Task: estimate the optB88-vdW//r²SCAN+rVV10 result for the reaction O-H* + Cu(hfac)2 → O-Cu(hfac)* + Hhfac (Cu(hfac)2 = bis(hexafluoroacetylacetonato)copper) on amorphous SiO2 with 4.1 OH/nm² (surface cell area 2.90 nm²) (remark: not checked against measurements; one patch of a glass that a learned potential made; the slab has a lower form).
Answer: reaction energy before product desorption, relative to the separated reactants -0.60 eV, E(separated products) − E(separated reactants) 0.03 eV and reaction energy for desorption of the gaseous product 0.63 eV

Task: estimate the r²SCAN+rVV10 result for the reaction Mo(cht)(CO)3 → Mo(cht)(CO)2* + CO* (Mo(cht)(CO)3 = tricarbonyl(cycloheptatriene)molybdenum) at a full inhibitor layer of acetylacetone (enol) (bound by Hacac → C5H7O2* + ½ H2; 3.4 per nm²) on bare TiN(100) (1.78 nm² cell) (remark: not checked against measurements; from a constrained structure, not a true saddle; its electronic state is in doubt).
Answer: activation barrier from the adsorbed state 4.23 eV

Q: What does transition-state theory on rev-vdW-DF2//r²SCAN+rVV10 give for the reaction Ta(NtBu)(NMe2)3 → Ta(NtBu)(NMe2)2* + NMe2* (Ta(NtBu)(NMe2)3 = (tert-butylimido)tris(dimethylamido)tantalum) at a full inhibitor layer of aniline (bound by aniline → C6H6N* + ½ H2; 2.7 per nm²), less one molecule per cell, on bare W(110) (1.48 nm² cell, gas at 10 Pa) (remark: not checked against measurements; its electronic state is in doubt; the product can fall back, so it assumes a further step that takes 1 s; with estimated vibrations)?
A: The base-10 logarithm of the per-site net rate in s⁻¹ at 150 °C, assuming no competing reactions is -10.2, the base-10 logarithm of the per-site net rate in s⁻¹ at 250 °C, assuming no competing reactions is -11.9 and the base-10 logarithm of the per-site net rate in s⁻¹ at 350 °C, assuming no competing reactions is -13.0.

Q: What does transition-state theory on ωB97M-V//r²SCAN+rVV10 give for tetrakis(dimethylamido)hafnium adsorbed on a full inhibitor layer of FC6H4NH2 (bound by FC6H4NH2 + OH* → C6H5NF* + H2O; 3.3 per nm²), less one molecule per cell, on amorphous HfO2 with 6.7 OH per nm² (1.19 nm² cell, gas at 10 Pa) (remark: not checked against measurements; one patch of a glass that a learned potential made; with estimated vibrations)?
A: The common logarithm of the fraction of sites occupied by the intact molecule at equilibrium at 250 °C, disregarding reactions is -3.5.

Task: estimate the transition-state theory on optB88-vdW//r²SCAN+rVV10 result for bis(ethylcyclopentadienyl)ruthenium adsorbed on a full inhibitor layer of butylsilane (bound by SiH3(nBu) → SiC4H11* + ½ H2; 6.1 per nm²), less one molecule per cell, on bare Cu(111) surface (1.48 nm² surface unit cell, gas-phase pressure of 10 Pa) (remark: not checked against measurements; with estimated vibrations).
Answer: common logarithm of the fraction of sites occupied by the intact molecule at equilibrium at 250 °C, disregarding reactions -4.4

Task: estimate the transition-state theory on rev-vdW-DF2//r²SCAN+rVV10 result for the reaction [C6H6N]* + CoCp2 → C5H5* + [C6H6N]Co(C5H5)* (CoCp2 = bis(cyclopentadienyl)cobalt) at a full inhibitor layer of aniline (bound by aniline → C6H6N* + ½ H2; 1.9 per nm²) on bare Ru(0001) (1.57 nm² cell, gas at 10 Pa) (remark: not checked against measurements; the product can fall back, so it assumes a further step that takes 1 s; with estimated vibrations).
Answer: base-10 logarithm of the per-site net rate in s⁻¹ at 150 °C, assuming no competing reactions -4.8, base-10 logarithm of the per-site net rate in s⁻¹ at 250 °C, assuming no competing reactions -6.7 and base-10 logarithm of the per-site net rate in s⁻¹ at 350 °C, assuming no competing reactions -8.0